DFT results

At the SevenNet-0 (machine-learned potential) level, CrV2WN4 [P-6m2] (P-6m2 configuration, 9% heteroatomic pairs) shows a configurational energy relative to the ordered P-6m2 structure containing 18% unlike pairs of -45.13 meV atom⁻¹.